AMSET without the carriers' screening of phonons (r2SCAN's bands fitted to HSE06's, with spin-orbit coupling) run on sodium platinum selenide NaPt₂Se₃ (space group P6₃mc) finished: AMSET electron drift mobility at T = 900 K = 21 cm²/(V s), AMSET power factor at 900 K and optimal electron doping = 33.5 μW/(cm K²), AMSET thermopower at n = 10¹⁹ cm⁻³ and T = 900 K = -497 uV/K, maximum n-type thermoelectric figure of merit at 900 K for an assumed κL = 1.55, AMSET-calculated n-type mobility at 900 K along the axis with the second-highest mobility = 29 cm²/(V s), electron POP scattering rate at 900 K (undoped crystal) = 115.4 per ps
AMSET without the carriers' screening of phonons (r2SCAN's bands fitted to HSE06's, with spin-orbit coupling) run on LaYO₂(O₂) (space group Cm) finished: AMSET electron drift mobility at T = 900 K = 1 cm²/(V s), AMSET power factor at 900 K and optimal electron doping = 3.3 μW/(cm K²), AMSET thermopower at n = 10¹⁹ cm⁻³ and T = 900 K = -501 uV/K, maximum n-type thermoelectric figure of merit at 900 K for an assumed κL = 0.25, AMSET-calculated n-type mobility at 900 K along the axis with the second-highest mobility = 2 cm²/(V s), electron POP scattering rate at 900 K (undoped crystal) = 832.0 per ps
AMSET without the carriers' screening of phonons (r2SCAN's bands fitted to HSE06's, with spin-orbit coupling) run on monoclinic indium digermanate finished: AMSET electron drift mobility at T = 900 K = 7 cm²/(V s), AMSET power factor at 900 K and optimal electron doping = 1.4 μW/(cm K²), AMSET thermopower at n = 10¹⁹ cm⁻³ and T = 900 K = -282 uV/K, maximum n-type thermoelectric figure of merit at 900 K for an assumed κL = 0.11, AMSET-calculated n-type mobility at 900 K along the axis with the second-highest mobility = 7 cm²/(V s), electron POP scattering rate at 900 K (undoped crystal) = 846.7 per ps
AMSET, without screening, in r2SCAN with spin-orbit coupling run on silver beryllium aluminum telluride AgBe₂AlTe₄ (space group I-42m), temperature: 900, carriers: electrons, doping: 19 finished: AMSET electron drift mobility at T = 900 K = 33 cm²/(V s), AMSET thermopower at n = 10¹⁹ cm⁻³ and T = 900 K = -421 uV/K, AMSET power factor at 900 K and optimal electron doping = 35.6 μW/(cm K²)
AMSET without the carriers' screening of phonons (r2SCAN's bands fitted to HSE06's, with spin-orbit coupling) run on copper zinc aluminum sulfide CuZn₂AlS₄ (space group I-42m) finished: AMSET electron drift mobility at T = 900 K = 50 cm²/(V s), AMSET power factor at 900 K and optimal electron doping = 5.6 μW/(cm K²), AMSET thermopower at n = 10¹⁹ cm⁻³ and T = 900 K = -253 uV/K, maximum n-type thermoelectric figure of merit at 900 K for an assumed κL = 0.37, AMSET-calculated n-type mobility at 900 K along the axis with the second-highest mobility = 49 cm²/(V s), electron POP scattering rate at 900 K (undoped crystal) = 130.3 per ps
AMSET without the carriers' screening of phonons (r2SCAN's bands fitted to HSE06's, with spin-orbit coupling) run on B4 magnesium selenide finished: AMSET electron drift mobility at T = 900 K = 35 cm²/(V s), AMSET power factor at 900 K and optimal electron doping = 3.7 μW/(cm K²), AMSET thermopower at n = 10¹⁹ cm⁻³ and T = 900 K = -244 uV/K, maximum n-type thermoelectric figure of merit at 900 K for an assumed κL = 0.26, AMSET-calculated n-type mobility at 900 K along the axis with the second-highest mobility = 35 cm²/(V s), electron POP scattering rate at 900 K (undoped crystal) = 207.5 per ps
AMSET without the carriers' screening of phonons (r2SCAN's bands fitted to HSE06's, with spin-orbit coupling) run on BaBi2O6 (space group P-31m) finished: AMSET electron drift mobility at T = 900 K = 5 cm²/(V s), AMSET power factor at 900 K and optimal electron doping = 1.8 μW/(cm K²), AMSET thermopower at n = 10¹⁹ cm⁻³ and T = 900 K = -336 uV/K, maximum n-type thermoelectric figure of merit at 900 K for an assumed κL = 0.15, AMSET-calculated n-type mobility at 900 K along the axis with the second-highest mobility = 6 cm²/(V s), electron POP scattering rate at 900 K (undoped crystal) = 607.4 per ps
AMSET without the carriers' screening of phonons (r2SCAN's bands fitted to HSE06's, with spin-orbit coupling) run on Mg4TeSe3 (space group R3m) finished: AMSET electron drift mobility at T = 900 K = 37 cm²/(V s), AMSET power factor at 900 K and optimal electron doping = 3.9 μW/(cm K²), AMSET thermopower at n = 10¹⁹ cm⁻³ and T = 900 K = -245 uV/K, maximum n-type thermoelectric figure of merit at 900 K for an assumed κL = 0.28, AMSET-calculated n-type mobility at 900 K along the axis with the second-highest mobility = 38 cm²/(V s), electron POP scattering rate at 900 K (undoped crystal) = 191.4 per ps
AMSET without the carriers' screening of phonons (r2SCAN's bands fitted to HSE06's, with spin-orbit coupling) run on LaGaOSe₂ (space group Pca2₁) finished: AMSET electron drift mobility at T = 900 K = 1 cm²/(V s), AMSET power factor at 900 K and optimal electron doping = 1.8 μW/(cm K²), AMSET thermopower at n = 10¹⁹ cm⁻³ and T = 900 K = -440 uV/K, maximum n-type thermoelectric figure of merit at 900 K for an assumed κL = 0.14, AMSET-calculated n-type mobility at 900 K along the axis with the second-highest mobility = 2 cm²/(V s), electron POP scattering rate at 900 K (undoped crystal) = 668.1 per ps
AMSET without the carriers' screening of phonons (r2SCAN's bands fitted to HSE06's, with spin-orbit coupling) run on chalcopyrite magnesium germanium diphosphide finished: AMSET electron drift mobility at T = 900 K = 45 cm²/(V s), AMSET power factor at 900 K and optimal electron doping = 36.1 μW/(cm K²), AMSET thermopower at n = 10¹⁹ cm⁻³ and T = 900 K = -436 uV/K, maximum n-type thermoelectric figure of merit at 900 K for an assumed κL = 1.48, AMSET-calculated n-type mobility at 900 K along the axis with the second-highest mobility = 42 cm²/(V s), electron POP scattering rate at 900 K (undoped crystal) = 75.8 per ps
AMSET without the carriers' screening of phonons (r2SCAN's bands fitted to HSE06's, with spin-orbit coupling) run on chalcopyrite ZnGeP2 (space group I-42d) finished: AMSET electron drift mobility at T = 900 K = 97 cm²/(V s), AMSET power factor at 900 K and optimal electron doping = 82.8 μW/(cm K²), AMSET thermopower at n = 10¹⁹ cm⁻³ and T = 900 K = -459 uV/K, maximum n-type thermoelectric figure of merit at 900 K for an assumed κL = 2.35, AMSET-calculated n-type mobility at 900 K along the axis with the second-highest mobility = 84 cm²/(V s), electron POP scattering rate at 900 K (undoped crystal) = 36.7 per ps
AMSET without the carriers' screening of phonons (r2SCAN's bands fitted to HSE06's, with spin-orbit coupling) run on chalcopyrite copper aluminum sulfide (space group I-42d) finished: AMSET electron drift mobility at T = 900 K = 36 cm²/(V s), AMSET power factor at 900 K and optimal electron doping = 28.4 μW/(cm K²), AMSET thermopower at n = 10¹⁹ cm⁻³ and T = 900 K = -425 uV/K, maximum n-type thermoelectric figure of merit at 900 K for an assumed κL = 1.19, AMSET-calculated n-type mobility at 900 K along the axis with the second-highest mobility = 36 cm²/(V s), electron POP scattering rate at 900 K (undoped crystal) = 108.7 per ps